Calculated properties

Sr$_3$Bi$_2$ [R$\bar{3}$c, No. 167] was studied in DFT-PBE, where its formation energy equals -0.8 eV/atom.
B1 BaTe was studied in DFT (r2SCAN), where its formation energy equals -2.1 eV/atom. When it is measured, the formation enthalpy is -64.4 kcal/mol, or -1.4 eV/atom (298 K).